WC gives γ-CuTi (space group P4/nmm) (uniaxial ε_[110] = +1.5%, ε⊥ = 0) a calculated band gap Eg of 0.00 eV.

r2SCAN gives GeSi9 (space group I-4) (remark: doubtful) a CBM effective mass of 0.26 m₀.